Simulation summary

At the MACE-MPA-0 (machine-learned potential) level, SrBi2Sc2O7 (R32) shows a heat of formation of -2.47 eV atom⁻¹.